First-principles data

crystal & space group & method & remark & top zone-centre optical mode [cm⁻¹] \\
\hline
MgPb3S2Se2 & #166 & PET-OMat-S (machine-learned potential) & without LO-TO splitting & 243 \\
WMo2Ru3 & #187 & DFT-PBEsol & without LO-TO splitting & 235 \\
LaPdGeN & P4/nmm & DFT-PBEsol & without LO-TO splitting & 635 \\
Pt4ZnAl3 & #139 & PET-MAD-S 1.6 (machine-learned potential) & without LO-TO splitting & 336 \\
Fe4PtNi & #47 & DFT (r2SCAN) & doubtful: it relaxed to a cell whose proportions differ from the given one's by over 8%; without LO-TO splitting & 296 \\
In4GaP4As & Imm2 & MACE-MPA-0 (machine-learned potential) & without LO-TO splitting & 328 \\
RbPtO6I & #149 & MACE-MPA-0 (machine-learned potential) & without LO-TO splitting & 589 \\
SrMnF6 & R-3m & PBEsol+U & without LO-TO splitting & 603 \\
Ir4Co & #166 & DFT-PBEsol & without LO-TO splitting & 275 \\
Ba3Sr2Pt & #71 & DFT-PBEsol & without LO-TO splitting & 106 \\
FeCo5Al4 & #123 & DFT-PBEsol & without LO-TO splitting & 411 \\
Nb4W3 & R-3m & DFT-PBEsol & without LO-TO splitting & 247 \\
Ti3MoIr & #63 & PET-OMat-S (machine-learned potential) & without LO-TO splitting & 309 \\
CaMgTaN3 & #11 & PET-MAD-S 1.6 (machine-learned potential) & without LO-TO splitting & 740 \\
ordered Bi2Se0.5Te2.5 & #12 & DFT-PBEsol & without LO-TO splitting & 139 \\
NbMnAs & #189 & PET-OMat-S (machine-learned potential) & not the ground state; without LO-TO splitting & 286 \\
Fe3Co2Ni & P4mm & DFT-PBEsol & without LO-TO splitting & 316 \\
InSbS & #12 & PET-OMat-S+D3(BJ) (machine-learned potential) & without LO-TO splitting & 269 \\
InMnI3 & #12 & DFT-PBEsol & not the ground state; without LO-TO splitting & 224 \\
Mn5ZnGa2 & #139 & DFT-PBEsol & doubtful; without LO-TO splitting & 276 \\
BaAl2Ti2O8 & #147 & rigid-ion Morse (force field) & without LO-TO splitting & 913 \\
Ti4MoIr3 & I4/mmm & DFT-PBEsol & without LO-TO splitting & 346 \\
RbIn4I5 & #87 & DFT (LDA) & without LO-TO splitting & 124 \\
Co3NiCu2 & #187 & EAM (force field) & without LO-TO splitting & 304 \\
BaMg2AgSi & #107 & PET-OMat-S (machine-learned potential) & without LO-TO splitting & 254 \\
AgCu4Al3 & #156 & DFT-PBEsol & without LO-TO splitting & 320 \\
LaLu2AlO6 & Pmn21 & SevenNet-0 (machine-learned potential) & without LO-TO splitting & 647 \\
Sc2CuGe2 & #12 & DFT-PBEsol & without LO-TO splitting & 270 \\
SrScAs & #139 & MACE-MPA-0 (machine-learned potential) & without LO-TO splitting & 172 \\
MgAu6Zn5 & #71 & SevenNet-l3i5 (machine-learned potential) & doubtful: it relaxed to a cell whose proportions differ from the given one's by over 8%; without LO-TO splitting & 225 \\
ordered Ga0.5Al0.5BP2 & #8 & DFT-PBEsol & without LO-TO splitting & 718 \\
Cr2SbTe6 & P-31m & DFT-PBEsol & not the ground state; without LO-TO splitting & 233 \\